DFT results

formula & space group & method & electronic DOS in a window of about ±0.2 eV centered on the Fermi energy [states/eV per atom] \\
\hline
ordered Ta0.5Nb0.5N & Imm2 & WC & 0.072 \\